Simulation summary

RPBE ΔSCF on r2SCAN+rVV10 geometries predicts that a surface Ni atom (bonded to 9 Ni, and to Cl of the adsorbate; level with the adsorbate-free surface's top heavy atom; one of 3 alike) beside the adsorbed product of the step MoO2Cl2 → MoO2Cl* + Cl* on adsorbate-free Ni(111) (coverage 1.20 per nm²) (remark: its lab check passed, but had no case like this; the product may have lower forms; about the mean of a spin-split line) has a ΔBE(Ni 2p3/2) vs. the substrate peak of -0.24 eV.
RPBE ΔSCF on r2SCAN+rVV10 geometries predicts that a surface Ni atom (bonded to H and 4 Si, and to Si of the adsorbate; 0.2 Å above the adsorbate-free surface's top heavy atom) beside intact adsorbed SiH3(NMe2) on bare NiSi(010), in the setting Pnma, whose b is the shortest axis (coverage 0.89 per nm²) (remark: its lab check passed, but had no case like this; the thin slab distorts; the surface is metastable, as it has a lower form) has a ΔBE(Ni 2p3/2) vs. the substrate peak of 0.01 eV.